Compound	System	Theory	Remark	Binding energy (positive if bound) relative to a free Se atom (charge +2 before and after) [eV]	Binding energy (positive if bound) relative to a free Se atom (Fermi level at the VBM of amorphous InGaZnO4) [eV]	Binding energy (positive if bound) relative to a free Se atom (Fermi level at mid-gap of amorphous InGaZnO4) [eV]
Se-decorated O vacancy near the interface of amorphous SiO2 on amorphous InGaZnO4 (interface model 2)	1.2 Å into the amorphous InGaZnO4 from interface 1	DFT (r2SCAN)	one site in one model; the defect moves or rebonds away from this site; a nearby site is lower; a lower structure may be missing; its depth differs with its charge; not checked against measurements	2.34	2.34	2.34